DFT results

Ga$_{3}$LuZn in I$\bar{4}$m2, tetragonal
functional: r2SCAN
lowest optic-mode frequency ω$_{opt}$,min: -34 cm^-1
maximum zone-center phonon frequency without the nonanalytic correction: 278 cm^-1

AlClO in Pmmn, orthorhombic
functional: r²SCAN+D4
lowest optic-mode frequency ω$_{opt}$,min: 125 cm^-1
frequency of the highest optical mode at the Γ point (LO–TO splitting included): 818 cm^-1
total width of the hyperbolic bands: 462 cm^-1
wavenumber of the lowest infrared-active vibration: 169 cm^-1